crystal; space group; case; theory; remark; result
Sc2AlN3; Immm; uniaxial strain ∥ [010]: +1.2%; SevenNet-l3i5 (machine-learned potential); -; volume per atom 10.7 Å^3/atom
Mn5Mo; C2/m; -; DFT-PBEsol; -; bulk modulus K 253 GPa
Ta4Nb3; P6/mmm; (0001) in-plane biaxial strain of -1.2%; DFT-r2SCAN; -; "density of states within about 0.2 eV of the Fermi energy 0.817 states/eV per atom; mean in-plane stress σ_∥ (positive = tensile) -3.900 GPa"
NiZrF6; Fm-3m; +1.5% biaxial strain in the (001) plane, other dimensions held; PET-OMat-S (machine-learned potential); -; lowest zone-centre optic mode frequency (negative when imaginary) 46.44 cm^-1
ordered Sn0.25Ge0.75; P-4m2; (001) in-plane biaxial strain of +0.5%; DFT-HSE06; -; density of states within about 0.2 eV of the Fermi energy 0.012 states/eV per atom
AgAuSn2; P4/mmm; -; r²SCAN+rVV10+SOC; doubtful; average electron speed at the Fermi level 8.873 10⁵ m/s
Zn7Se5Te2; R3m; -; DFT-PBEsol; -; average electron effective mass 0.08 mₑ
Mn2AlPd9; P-3m1; -; MACE-MPA-0 (machine-learned potential); -; heat of formation -0.38 eV/atom